Task: estimate the ωB97M-V//ωB97X-D3(BJ) result for the fragmentation of an isolated In(OH)2 molecule into In(OH)⁻ and OH upon electron attachment (remark: not checked against measurements).
Answer: E_th (thermochemical, 0 K) 1.68 eV

Q: What does PBEsol give for Al_Si in an amorphous-SiO2 stack between TiN(001) electrodes carrying 1.7×10¹⁴ additional O per cm² (2.1 Å from the electrode's outer plane at interface 1, at a site bonded to 1 N + 3 O, 8.6×10¹³ per cm²) (remark: one site in one model; not checked against measurements)?
A: The formation energy at the electrode's Fermi level (against fcc Al and Si) is -1.10 eV.

Q: What does PBEsol ΔSCF on r²SCAN+rVV10 geometries give for a surface O atom (bonded to 3 Al; accepting an H bond from O; 2.9 Å below the adsorbate-free surface's top heavy atom) beside intact adsorbed AlHMe2 on a-Al2O3 functionalized with OH at 7.2 groups/nm² (coverage 0.90 per nm²) (remark: its lab check passed, but had no case like this; one small patch, and a learned potential made the glass; the surface is metastable, as it has a lower form; a bond of the surface opens)?
A: The O 1s binding energy (referenced to the vacuum level of the adsorbate-free surface, calibrated to one measured line) is 535.96 eV and the ΔBE(O 1s) vs. the substrate peak is -0.08 eV.

Task: estimate the scalar-relativistic ωB97M-V result for the Li–Ga pair (neutral atoms, isolated) (lowest electronic state found, relative to the separate atoms) (remark: not checked against measurements).
Answer: potential energy of interaction with the atoms 0.7 Å apart 75.96 eV, potential energy of interaction with the atoms 0.8 Å apart 46.79 eV, potential energy of interaction with the atoms 0.9 Å apart 30.00 eV, potential energy of interaction with the atoms 1 Å apart 19.99 eV, potential energy of interaction with the atoms 1.1 Å apart 13.73 eV and potential energy of interaction with the atoms 1.2 Å apart 9.601 eV